Calculated properties

With revPBE, we obtain for InAlGa2Y2N6 (P1, no. 1) an energy of mixing from YGaAlN3 and YGaInN3 in the Cm structure of -6.963 meV/atom.